Calculated properties

When monoclinic Cl2H8HgN4 (C2/m, #12) is calculated with PET-OMat-S+D3(BJ) (machine-learned potential), the volume is 10.5 A^3/atom. We ran vdW-DF2 on tetragonal Cu-Zn-Al compound Cu5Zn2Al (I4/mmm, #139) and found that its volume is 13.5 A^3/atom. We ran DFT-HSE06 on tetragonal iron indium antimonide Fe6InSb (P4/mmm, #123) (+2.4% isotropic strain within the (001) plane) (remark: doubtful) and found that its volume is 14.9 A^3/atom. When tetragonal Au3PSe4 (I-42m, #121) is calculated with DFT-HSE06, the volume is 24.5 A^3/atom.